DFT results

Compound	Symmetry	System	experiment	Theory	Remark	Result
Al4 As1 P2 Sb1	Cm, #8	-3% strain applied along the [010] axis	-	PET-OMAD-S (machine-learned potential)	-	volume per atom 22.7 Å3/atom
calcium chloride	Fm-3m, #225	-	CaCl2 (Pnnm): band gap 10.5 eV (single crystal, XPS and quantum yield)	PBE	-	computed smallest valence-to-conduction band gap at the same k-point 4.883 eV
Co2NiAg2CuAl6	Pmm2	-	-	PBEsol	-	volume per atom 13.1 Å3/atom
C5 Ge2 Si5	Cm, #8	P = 8 GPa	-	r2SCAN	doubtful: the cells may differ in a second way, such as a distortion that only some of them made, so their differences needn't come from the stated change	D(E) averaged from about 0.4 eV below to about 0.4 eV above E_F 0.237 states/eV per atom
Al1 In1 O2 Ti4	P-6m2, #187	biaxial ε_∥ = +0.8%, (10-10) plane	-	PBEsol+U	-	computed VBM–CBM gap 0.00 eV
Fe1 Zn13	C2/m, #12	biaxial ε_∥ = +2%, (001) plane	-	PBE	doubtful	strain-induced change in total energy 4.616 meV/atom
Al5 B1 P6	P3m1, #156	-	-	LAK	-	volume per atom 19.4 Å3/atom
Be1 Pb2 S2 Se1	P3m1, #156	-	-	HSE06	-	computed smallest valence-to-conduction band gap at the same k-point 1.537 eV
Ge1 Mg1 O6 Y2	P4/mmm, #123	-	-	PBE	-	computed VBM–CBM gap 2.77 eV
Au1 Bi1 Co1 In1	Pmn21, #31	+3% [001]/[010] shear strain	-	r2SCAN	-	computed VBM–CBM gap 0.00 eV
boron nitride	P-6m2, #187	biaxial ε_∥ = +4.5%, (0001) plane	-	rev-vdW-DF2	doubtful	m_h* (harmonic average over directions) 0.995 mₑ
PbGe5C2	P3m1	at 1 GPa	-	revPBE	-	D(E) averaged from about 0.4 eV below to about 0.4 eV above E_F 0.184 states/eV per atom